## NaZn(OH)3 [P42bc], start: r²SCAN
GW (G0W0@r²SCAN) results
theoretical band gap: 6.72 eV

## BiSe2 [C2/m]
HSE06 results
theoretical min. direct gap: 1.32 eV